Calculated properties

We ran derived from the RPA on formation and cohesion (on PBEsol's orbitals) on YB2C (space group #55) and found that its mass-specific heat of formation −ΔHf/m from the RPA is 1.999 kJ/g. We ran derived from the RPA on formation and cohesion (on PBEsol's orbitals) on ZrScSi2 (space group #38) and found that its mass-specific heat of formation −ΔHf/m from the RPA is 1.738 kJ/g.